Calculated properties

Cu8Nb (I4/mmm) by PET-OMat-S (machine-learned potential) -> G_Hill 33.74 GPa, Hill-averaged Young's modulus 93.76 GPa, C11 182.6 GPa, C12 99.76 GPa, C13 139.0 GPa, C33 154.4 GPa
C2Cr2HfN2Ta (C2/m) by SevenNet-0 (machine-learned potential) -> G_Hill 75.04 GPa, Hill-averaged Young's modulus 199.9 GPa, VRH Poisson's ratio 0.332, speed of sound (longitudinal, polycrystalline) 5.293 km s⁻¹, S-wave velocity of the polycrystalline material 2.657 km s⁻¹, Debye temperature derived from elastic moduli 410.9 K
Br3CdH3S (P1) by PET-MAD-S 1.6+D3(BJ) (machine-learned potential) -> G_Hill 5.45 GPa, Hill-averaged Young's modulus 14.35 GPa, VRH Poisson's ratio 0.317
Co5Fe7Pt2 (P4/mmm) by PET-OMat-S (machine-learned potential) -> G_Hill 74.96 GPa, Hill-averaged Young's modulus 198.2 GPa, C11 253.3 GPa, C12 140.2 GPa, C13 159.7 GPa, C33 244.5 GPa